| Crystal | System | Method | Remark | Log10 of the net rate per site in s⁻¹, ignoring competing reactions (150 °C) | Log10 of the net rate per site in s⁻¹, ignoring competing reactions (250 °C) | Log10 of the net rate per site in s⁻¹, ignoring competing reactions (350 °C) |
|---|---|---|---|---|---|---|
| amorphous SiO2 with 4.1 OH per nm² | reaction O-H* + Ru(dmbd)(CO)3 → O-Ru(CO)3(dmbd·H)* (Ru(dmbd)(CO)3 = tricarbonyl(2,3-dimethylbutadiene)ruthenium) at a full inhibitor layer of butylphosphonic acid (bound by BuPO3H2 + OH* → PC4H10O3* + H2O; 3.4 per nm²), less one molecule per cell,, 1.45 nm² cell, gas at 10 Pa | transition-state theory on rev-vdW-DF2//r2SCAN+rVV10 | not checked against measurements; an unconfirmed saddle; one patch of a glass that a learned potential made; the product can fall back, so it assumes a further step that takes 1 s; the slab has a lower form; with estimated vibrations | -19.9 | -18.8 | -18.0 |